{"formula": "Sb-doped Cu (dilute limit, −1.5 GPa, 385 °C)", "xc": "Our DFT code (LDA)", "remark": "positive pressure is hydrostatic tension", "solute–vacancy binding energy [eV]": 0.608, "effective attempt frequency [THz]": 3.57, "activation energy of diffusion of the solute [eV]": 1.73, "log10 of the solute diffusion coefficient in cm²/s": -15.30}
{"formula": "Sn in Cu at 400 °C and −1.5 GPa", "xc": "Our DFT code (LDA)", "remark": "positive pressure is hydrostatic tension", "solute–vacancy binding energy [eV]": 0.465, "impurity relaxation volume [Å3]": 10.2, "effective attempt frequency [THz]": 3.41, "log10 of the solute diffusion coefficient in cm²/s": -15.97}
{"formula": "Sb-doped Ag (dilute limit, −0.5 GPa, 240 °C)", "xc": "VASP (PBE)", "remark": "positive pressure is hydrostatic tension", "solute–vacancy binding energy [eV]": 0.270, "exchange barrier Eex [eV]": 0.464, "impurity relaxation volume [Å3]": 7.69, "log10 of the solute diffusion coefficient in cm²/s": -14.50}